First-principles data

## TaTiW2Si4C8 (space group Cm)
DFT-LDA results
mean density of states in a window of roughly ±0.4 eV centred on EF: 0.343 states/eV per atom